| Formula | Space group | Case | Theory | Remark | Result |
|---|---|---|---|---|---|
| IrO4Ti | #47 | +1% uniaxial strain parallel to [010] | DFT-PBE | - | DOS near E_F (about ±0.4 eV) 0.279 states/eV per atom; elastic strain energy 1.300 meV atom⁻¹; uniaxial stress σ (positive in tension) 4.042 GPa |
| CdMn4O8Sr3 | #47 | - | DFT-r2SCAN | - | maximum spin magnetic moment on a single atom 3.890 Bohr magnetons |
| AlGaN2 | #156 | - | WC | - | theoretical band gap 2.52 eV |
| FeMnNi3Pt3 | #115 | under biaxial strain of -3% in the (001) plane | DFT-PBE | - | DOS near E_F (about ±0.2 eV) 0.691 states/eV per atom; spin polarisation of the electronic states near the Fermi level -25.78 %; maximum spin magnetic moment on a single atom 3.569 Bohr magnetons; elastic strain energy 22.54 meV atom⁻¹; average in-plane stress (tensile positive) -9.483 GPa |
| Al2AsP | #115 | +3% uniaxial strain parallel to [001] | PBE+D3(BJ) | - | lowest optical phonon frequency at Γ (imaginary shown as negative) 116.6 1/cm; one-third of the trace of the high-frequency dielectric tensor 8.757 |
| chalcopyrite lithium indium telluride | - | under biaxial strain of +4.5% in the (001) plane | DFT-PBE | - | elastic strain energy 9.601 meV atom⁻¹; average in-plane stress (tensile positive) 1.008 GPa |
| CuMnSSe | - | two-dimensional structure | DFT-HSE06 | not the ground state | net magnetic moment μ 1.00 μB/atom |
| GeSiTi | #22 | - | DFT-PBEsol | - | theoretical band gap 0.00 eV |
| Hg2STe | #156 | - | PET-MAD-S 1.6+D3(BJ) (machine-learned potential) | - | Voigt–Reuss–Hill shear modulus 13.11 GPa; E_Hill 35.97 GPa; stiffness matrix element C11 63.47 GPa; stiffness matrix element C12 39.18 GPa; stiffness matrix element C13 33.54 GPa; stiffness matrix element C33 83.55 GPa |
| MnNNaO4 | #62 | - | PBE+U | - | theoretical k-mesh bandgap (can be wider than the actual bandgap, values under 0.1 eV given as 0) 2.88 eV |
| HfO8Zr3 | #121 | using the Zr3GeO8 cell parameters | TPSS | - | theoretical direct band gap 4.419 eV |
| MnRbSb | #129 | under biaxial strain of -1.5% in the (001) plane | SevenNet-0 (machine-learned potential) | - | elastic strain energy 1.498 meV atom⁻¹; average in-plane stress (tensile positive) -0.478 GPa |